Compound & Symmetry & Case & Theory & Result \\
\hline
Ti2SiGe3 & P3m1 & on the lattice of Sn2SiGe3 & r2SCAN meta-GGA & calculated band gap 0.00 eV \\
SiGe & Imm2 & -1.5% biaxial strain in the (001) plane & DFT-LDA & energy relative to the unstrained cell 4.938 meV/atom; mean in-plane stress, positive in tension -2.461 GPa \\
I-AuBr & - & - & PBE+D3(BJ) & mean electron mass 0.18 m_e \\
tetragonal LiInO$_{2}$ & - & -2.4% (001) biaxial strain & DFT (PBEsol) & strain normal to the (001) plane 4.846 % \\
ScAsO$_{4}$ & I$\bar{4}$ & - & SevenNet-l3i5 (machine-learned potential) & energy of formation -2.18 eV/atom \\
ScBCO & - & two-dimensional (2D) nanosheet, lattice parameters set to InBCO values & DFT (PBE) & mean electron mass 1.08 m_e \\
Pb2ZrTiO6 & Pmm2 & - & r2SCAN meta-GGA & energy of formation -2.62 eV/atom \\
MoSi$_{3}$C$_{4}$ & Cm & - & MACE-MPA-0 (machine-learned potential) & lowest optical phonon at the zone centre (negative if imaginary) 107.8 cm⁻¹ \\